DFT results

- monoclinic HfO2 [P21/c], interstitial Li, net spin 1 μB at charge 0 and 0 μB at charge -1: HSE06 + one-dimensional multiphonon theory (remark: one charge is never the lowest (negative U); near or past the s-wave limit, so it only shows fast capture; such values missed their lab check badly, and real capture can be far faster) direct multiphonon-emission cross section for conduction-band electron capture at 300 K, q = 0 2.9e-15 cm², direct multiphonon-emission cross section for conduction-band electron capture at 150 K, q = 0 2.4e-15 cm², direct multiphonon-emission cross section for conduction-band electron capture at 450 K, q = 0 3.4e-15 cm², C_n (300 K, direct multiphonon capture, defect charge q = 0 before capture) 2.7e-08 cm³/s, activation energy of the electron capture cross-section near 300 K, charge state 0 0.01 eV